With r²SCAN, we obtain for monoclinic AlIn₄Sb₅ (Cm, #8) a length of lattice vector a of 7.922 Å, a b lattice parameter of 4.595 Å, a lattice parameter c of 18.86 Å, a density of 5.349 g/cm3, an average nearest-neighbor distance ⟨dNN⟩ of 2.782 Å and an average bond length from In to its 4 closest atoms of 2.823 Å.